tetragonal LaPS4 [P4_2/mnm, tetragonal] by r²SCAN+rVV10 → density 3.17 g/cc, cohesive energy (E_coh) 4.62 eV per atom
cubic Os2PtBe [F-43m, cubic] by r2SCAN meta-GGA → density 17.94 g/cc, decomposition energy ΔEd (compound minus competing phases) 769 meV/atom, cohesive energy (E_coh) 6.04 eV per atom, density of states at the Fermi level 0.50 per eV per atom
monoclinic V2MoO8 [Cm, monoclinic] by r2SCAN meta-GGA → density 3.71 g/cc, decomposition energy ΔEd (compound minus competing phases) 24 meV/atom, cohesive energy (E_coh) 5.73 eV per atom
orthorhombic AgSeS [Pmn2_1, orthorhombic] by r2SCAN meta-GGA → density 5.55 g/cc, decomposition energy ΔEd (compound minus competing phases) 16 meV/atom, cohesive energy (E_coh) 2.85 eV per atom, density of states at the Fermi level 0.43 per eV per atom